Calculated properties

germanium (100) (clean p(2×2) asymmetric-dimer starting surface, HCl uptake 6.3 nm⁻²), recoil ejection of GeHCl2 from the surface, 1.28 nm² cell, 0 K, initial velocity along the outward normal given to the whole GeHCl2 unit, which is anchored by 1 Ge-Ge bond and whose Ge sits 1.80 Å below the top atom
functional: r²SCAN molecular dynamics
remark: not checked against measurements
est. post-escape outward K.E. of GeHCl2 (recoil energy 3.146 eV): 0.02 eV
est. post-escape outward K.E. of GeHCl2 (recoil energy 3.319 eV): 0.19 eV
est. post-escape outward K.E. of GeHCl2 (recoil energy 3.535 eV): 0.42 eV